DFT results

## gaseous AlH2I, 10 Pa diluted in 100 Pa N2
unimolecular rate theory on ωB97M-V//PBE0-D3(BJ) results
remark: this method missed its lab check on main-group rates
log₁₀ of the overall single-step unimolecular decomposition rate (s⁻¹) at 100 °C: -24.7
log₁₀ of the overall single-step unimolecular decomposition rate (s⁻¹) at 200 °C: -17.2
log₁₀ of the overall single-step unimolecular decomposition rate (s⁻¹) at 300 °C: -12.3
log₁₀ of the overall single-step unimolecular decomposition rate (s⁻¹) at 400 °C: -8.9
T(k_tot = 0.01 s⁻¹) for one-step unimolecular decomposition: 780 °C

## gaseous Al(N(CH3)2)Cl2, 10 Pa diluted in 100 Pa N2
unimolecular rate theory on CCSD(T)//PBE0-D3(BJ) results
remark: the same calculation in ωB97M-V missed its lab check on main-group rates
log₁₀ of the overall single-step unimolecular decomposition rate (s⁻¹) at 100 °C: -10.3
log₁₀ of the overall single-step unimolecular decomposition rate (s⁻¹) at 200 °C: -5.3
log₁₀ of the overall single-step unimolecular decomposition rate (s⁻¹) at 300 °C: -2.0
log₁₀ of the overall single-step unimolecular decomposition rate (s⁻¹) at 400 °C: 0.3
T(k_tot = 0.01 s⁻¹) for one-step unimolecular decomposition: 300 °C